{"formula": "Ga2In2BAs5", "sg": "#119", "case": "substitutional C on the B site, 1 of 5 replaced", "xc": "GAM", "remark": "doubtful: it includes the strain energy of another functional's geometry", "ΔE_sub [eV]": 2.36}
{"formula": "hafnium niobium titanium carbide (HfNb2Ti3C6)", "sg": "#12", "case": "substitutional Cl on the C site (site 2 of 2), 1 of 18 replaced", "xc": "MACE-MPA-0 (machine-learned potential)", "ΔE_sub [eV]": 1.10}
{"formula": "intermetallic IrNi2Zn4", "sg": "#139", "case": "substitutional Mn on the Ir site, 1 of 4 replaced", "xc": "vdW-DF-C09", "remark": "doubtful: it includes the strain energy of another functional's geometry", "ΔE_sub [eV]": 1.51}
{"formula": "Al5Sb3Te3", "sg": "#6", "case": "substitutional I on the Te site (2-fold site), 1 of 9 replaced", "xc": "vdW-DF2", "remark": "doubtful: it includes the strain energy of another functional's geometry", "ΔE_sub [eV]": 0.08}